Computed values

Formula, Case, Method, Remark, Result
corundum (alumina), "arsenic-on-aluminum substitution, charge -1, spin 1/2, about C3 symmetry, nucleus: O with 3 Al at 1.79 to 1.89 Å, 2.59 Å from the atom with the most spin, mean of 3 alike", HSE, -, isotropic hyperfine parameter a for ¹⁷O -28.9 MHz; b(¹⁷O) in A∥ = a + 2b -5.89 MHz; nuclear quadrupole coupling constant of ¹⁷O 2.90 MHz; nuclear quadrupole coupling asymmetry η 0.72; site spin magnetisation (Voronoi-cell integration) 0.042 electrons; s-orbital spin population in the atom's PAW sphere 0.003 electrons
*SiF3I → *SiF3 + *I on NiSi2(111) (Si-terminated), -, harmonic transition-state theory on RPBE//rev-vdW-DF2, "the reactant is unbound in this method, so this means little", log10 of the forward rate coefficient in s⁻¹ at 200 °C 5.8; log10 of the forward rate coefficient in s⁻¹ at 300 °C 7.0; log10 of the forward rate coefficient in s⁻¹ at 400 °C 7.7